With DFT (PBE), we obtain for the (11-20) surface of Li2Pt (space group P6/mmm) (12.5 Å film) a WF of 3.5 eV.
With PET-OMAD-S (machine-learned potential), we obtain for a (111)-oriented Pt surface (15.9 Å thick) a surface energy per unit area of 1.6 J/m². Experiment gives Pt (Fm-3m) a mean surface energy of 2.28 J/m² (at the melting point).